Simulation summary

r2SCAN+rVV10 and r2SCAN run on BaSr2As4 in Fdd2 finished: strongest infrared line = 153 cm-1, strongest infrared line's intensity = 192 km/mol, total infrared intensity = 1220 km/mol, highest polar longitudinal frequency = 243 cm-1
r2SCAN+rVV10 and r2SCAN run on hexagonal LaCl3 finished: strongest infrared line = 165 cm-1, strongest infrared line's intensity = 458 km/mol, total infrared intensity = 836 km/mol, highest polar longitudinal frequency = 255 cm-1
r2SCAN+rVV10 and r2SCAN run on ZrP2Se6 in R3 finished: strongest infrared line = 435 cm-1, strongest infrared line's intensity = 1123 km/mol, total infrared intensity = 2728 km/mol, highest polar longitudinal frequency = 498 cm-1
r²SCAN run on LaNb3O9 in C2 finished: strongest infrared line = 57 cm-1, strongest infrared line's intensity = 3305 km/mol, total infrared intensity = 31855 km/mol, highest polar longitudinal frequency = 967 cm-1
r²SCAN run on rhombohedral InY3O6 in R-3 finished: strongest infrared line = 340 cm-1, strongest infrared line's intensity = 2127 km/mol, total infrared intensity = 7820 km/mol, highest polar longitudinal frequency = 628 cm-1
r2SCAN+rVV10 and r2SCAN run on tetragonal In2SiTe in I-42d finished: strongest infrared line = 135 cm-1, strongest infrared line's intensity = 153 km/mol, total infrared intensity = 700 km/mol, highest polar longitudinal frequency = 367 cm-1
r²SCAN run on BaSrCaSeO6 in F-43m finished: strongest infrared line = 450 cm-1, strongest infrared line's intensity = 2039 km/mol, total infrared intensity = 7335 km/mol, highest polar longitudinal frequency = 720 cm-1
r2SCAN+rVV10 and r2SCAN run on hexagonal BN in P-6m2 finished: strongest infrared line = 1371 cm-1, strongest infrared line's intensity = 1992 km/mol, total infrared intensity = 2446 km/mol, highest polar longitudinal frequency = 1622 cm-1; vs measured: BN (cubic, F-43m): zone-centre LO phonon = 1306 cm⁻¹ (298 K, Raman scattering)
r²SCAN run on rhombohedral ScKO2 in R-3m finished: strongest infrared line = 275 cm-1, strongest infrared line's intensity = 2481 km/mol, total infrared intensity = 3105 km/mol, highest polar longitudinal frequency = 615 cm-1
r²SCAN run on BaGeO3 in P212121 finished: strongest infrared line = 762 cm-1, strongest infrared line's intensity = 341 km/mol, total infrared intensity = 2629 km/mol, highest polar longitudinal frequency = 839 cm-1
r²SCAN run on tetragonal Lu2Ba2O5 in P4/mmm finished: strongest infrared line = 232 cm-1, strongest infrared line's intensity = 2498 km/mol, total infrared intensity = 6776 km/mol, highest polar longitudinal frequency = 767 cm-1
r2SCAN+U+rVV10 and PBEsol+U run on TlFeI3 in Pnma finished: strongest infrared line = 116 cm-1, strongest infrared line's intensity = 143 km/mol, total infrared intensity = 546 km/mol, highest polar longitudinal frequency = 190 cm-1
r²SCAN run on Y2O2(O2) in C2/m finished: strongest infrared line = 302 cm-1, strongest infrared line's intensity = 1030 km/mol, total infrared intensity = 3648 km/mol, highest polar longitudinal frequency = 595 cm-1
r²SCAN run on tetragonal BeAg2GeS4 in I-4 finished: strongest infrared line = 512 cm-1, strongest infrared line's intensity = 1155 km/mol, total infrared intensity = 2875 km/mol, highest polar longitudinal frequency = 542 cm-1
r2SCAN+rVV10 and r2SCAN run on KCdCl3 in Pnma finished: strongest infrared line = 166 cm-1, strongest infrared line's intensity = 133 km/mol, total infrared intensity = 613 km/mol, highest polar longitudinal frequency = 263 cm-1
r2SCAN and HSE06 run on hexagonal GaFeDy3S7 in P63 finished: strongest infrared line = 198 cm-1, strongest infrared line's intensity = 1864 km/mol, total infrared intensity = 5277 km/mol, highest polar longitudinal frequency = 405 cm-1
r²SCAN run on orthorhombic ZnMgS2 in Pmn21 finished: strongest infrared line = 348 cm-1, strongest infrared line's intensity = 264 km/mol, total infrared intensity = 1324 km/mol, highest polar longitudinal frequency = 416 cm-1
r²SCAN run on monoclinic Na4B2O5 in C2/c finished: strongest infrared line = 1094 cm-1, strongest infrared line's intensity = 1476 km/mol, total infrared intensity = 5247 km/mol, highest polar longitudinal frequency = 1447 cm-1
r²SCAN run on rhombohedral LaOF in R-3m finished: strongest infrared line = 210 cm-1, strongest infrared line's intensity = 683 km/mol, total infrared intensity = 1795 km/mol, highest polar longitudinal frequency = 531 cm-1
r²SCAN run on triclinic LiAlPO5H in P-1 finished: strongest infrared line = 1076 cm-1, strongest infrared line's intensity = 821 km/mol, total infrared intensity = 6531 km/mol, highest polar longitudinal frequency = 3574 cm-1
r2SCAN+rVV10 and r2SCAN run on orthorhombic Sr2OI2 in Ibam finished: strongest infrared line = 353 cm-1, strongest infrared line's intensity = 632 km/mol, total infrared intensity = 1739 km/mol, highest polar longitudinal frequency = 433 cm-1
r²SCAN run on monoclinic Al2Ca3P4 in C2/c finished: strongest infrared line = 403 cm-1, strongest infrared line's intensity = 932 km/mol, total infrared intensity = 5728 km/mol, highest polar longitudinal frequency = 456 cm-1
r2SCAN+rVV10 and HSE06 run on monoclinic MnH2C6O4S in C2/c finished: strongest infrared line = 1555 cm-1, strongest infrared line's intensity = 1362 km/mol, total infrared intensity = 5795 km/mol, highest polar longitudinal frequency = 3240 cm-1
r2SCAN+rVV10 and r2SCAN run on triclinic C8H11NO7 in P-1 finished: strongest infrared line = 2052 cm-1, strongest infrared line's intensity = 7031 km/mol, total infrared intensity = 27529 km/mol, highest polar longitudinal frequency = 3766 cm-1
r2SCAN+rVV10 and r2SCAN run on tetragonal MoCdTeO6 in P-421m finished: strongest infrared line = 666 cm-1, strongest infrared line's intensity = 1785 km/mol, total infrared intensity = 8652 km/mol, highest polar longitudinal frequency = 974 cm-1
r2SCAN+rVV10 and r2SCAN run on orthorhombic GaCsBr4 in Pnma finished: strongest infrared line = 265 cm-1, strongest infrared line's intensity = 126 km/mol, total infrared intensity = 452 km/mol, highest polar longitudinal frequency = 301 cm-1
r2SCAN+U and HSE06 run on 2H-AgFeO2 in P63/mmc finished: strongest infrared line = 329 cm-1, strongest infrared line's intensity = 2054 km/mol, total infrared intensity = 2843 km/mol, highest polar longitudinal frequency = 651 cm-1
r2SCAN+rVV10 and r2SCAN run on triclinic AlPSe3S in P1 finished: strongest infrared line = 363 cm-1, strongest infrared line's intensity = 439 km/mol, total infrared intensity = 2030 km/mol, highest polar longitudinal frequency = 529 cm-1
r²SCAN run on Ba2Ta2O7 in Cmcm finished: strongest infrared line = 157 cm-1, strongest infrared line's intensity = 2866 km/mol, total infrared intensity = 14311 km/mol, highest polar longitudinal frequency = 869 cm-1
r2SCAN+U and HSE06 run on rhombohedral MgVC2O6 in R-3 finished: strongest infrared line = 1427 cm-1, strongest infrared line's intensity = 5664 km/mol, total infrared intensity = 7481 km/mol, highest polar longitudinal frequency = 1590 cm-1
r2SCAN+rVV10 and r2SCAN run on defect chalcopyrite Ga2HgTe4 finished: strongest infrared line = 194 cm-1, strongest infrared line's intensity = 281 km/mol, total infrared intensity = 1057 km/mol, highest polar longitudinal frequency = 225 cm-1
r²SCAN run on orthorhombic SrSiO3 in P212121 finished: strongest infrared line = 992 cm-1, strongest infrared line's intensity = 524 km/mol, total infrared intensity = 3011 km/mol, highest polar longitudinal frequency = 1100 cm-1